Relaxed structures from a DFT study of a free-standing (001) film of 2 cation layers cut from antipolar orthorhombic (Pbca) HfO2; indexed on a 10.0 × 5.2 × 5.0 Å cell, bare

They can include metastable forms, forms that only their symmetry keeps from distorting, and reference structures, such as a clean host or a free molecule. Many lattices were held, and may come from another functional. Learned potentials proposed many of the starting structures, and made any amorphous part.

A film (8 Hf and 16 O atoms), relaxed in r2SCAN+rVV10:
24
Lattice="5.2154 0 0 0 9.9764 0 0 0 18.8" pbc="T T F"
O 4.103 0.04 7.024
O 1.493 4.945 7.028
O 1.745 1.893 7.712
O 4.351 3.091 7.717
Hf 5.106 1.35 8.171
Hf 2.496 3.634 8.173
Hf 0.517 6.041 8.307
Hf 3.124 8.923 8.302
O 2.14 7.146 8.654
O 4.746 7.816 8.654
O 3.925 5.235 9.147
O 1.318 9.726 9.146
O 3.895 0.246 9.654
O 1.288 4.738 9.656
O 0.467 2.157 10.147
O 3.072 2.826 10.149
Hf 2.089 1.05 10.497
Hf 4.696 3.932 10.496
Hf 2.717 6.339 10.63
Hf 0.107 8.623 10.629
O 0.861 6.882 11.084
O 3.469 8.079 11.09
O 3.72 5.027 11.776
O 1.11 9.933 11.776

A film (8 Hf and 16 O atoms), relaxed in r2SCAN+rVV10:
24
Lattice="5.2154 0 0 0 9.9764 0 0 0 19.6" pbc="T T F"
O 1.4 2.063 7.009
O 1.397 5.415 7.009
O 1.583 8.728 7.833
Hf 1.717 3.74 8.009
Hf 0.842 0.654 8.238
Hf 0.842 6.826 8.238
O 4.167 0.282 8.306
O 4.168 7.198 8.307
O 3.534 3.741 8.664
Hf 3.292 8.728 9.209
O 0.834 2.396 9.517
O 0.834 5.084 9.517
O 1.766 0.096 10.082
O 1.767 7.385 10.083
Hf 4.524 3.74 10.391
O 4.282 8.729 10.935
O 3.648 2.21 11.293
O 3.648 5.27 11.293
Hf 1.758 1.838 11.362
Hf 1.758 5.642 11.362
Hf 0.884 8.728 11.591
O 1.017 3.74 11.767
O 1.203 0.428 12.591
O 1.202 7.052 12.591
